First-principles data

C2GeSi5Sn2 (Imm2, #44) / DFT (PBEsol) / density 4.321 g/cm³ / mean distance to the nearest neighbour 2.188 Å / lattice constant a 3.587 Å / lattice constant b 3.688 Å / lattice constant c 27.57 Å / mean distance from Ge to its 4 nearest neighbours 2.222 Å
InGaSSe (P63mc), sheet, 2 layers / PBE+D3(BJ) / cleavage energy 0.30 J/m2
Al2Cd2InO8Sc (Pm, #6) / r2SCAN meta-GGA (remark: doubtful) / hole mass (harmonic mean over directions) 3.421 m_e
O2V(R), (100) slab, d_slab = 4.5 Å / DFT (PBE) (remark: doubtful: it includes the strain energy of another functional's geometry) / surface energy 0.73 J/m2
CuPt-ordered GaInSb2, (11-20) slab, d_slab = 4.5 Å / DFT (PBE) / electron affinity 3.82 eV
Sb2Te3 (Pnma), sheet, 1 layer / DFT-LDA / electron effective mass 0.12 m_e
zinc-blende InP (F-43m, #216), (110) slab, d_slab = 6.2 Å / WC (remark: doubtful: it includes the strain energy of another functional's geometry) / surface energy 0.73 J/m2 [measured: surface energy = 0.86 J/m² ((110) face, fracture surface energy)]
WMoS4 (tungsten molybdenum sulfide) (P-6m2, #187), neutral W-on-S antisite (next to 3 Mo), pure-element reservoirs, 24-atom supercell / DFT-LDA (remark: doubtful: it includes the strain energy of another functional's geometry) / formation energy 6.86 eV
AsLiSe2 (C2/m, #12) / DFT (PBEsol) / shortest distance between two atoms 2.347 Å
V2TaAsS6 (Cm), sheet, 1 layer / rev-vdW-DF2 (remark: doubtful: it includes the strain energy of another functional's geometry) / formation energy -0.78 eV/atom
GeSi9 (R3m, #160), neutral Si vacancy (site 1 of 9), supercell of 30 atoms, under silicon-rich conditions / DFT-LDA / formation energy 3.50 eV
Ga2AlAsSb2 (Imm2), (100) surface, 8.5 Å film / HSE06 hybrid DFT / electron affinity 3.86 eV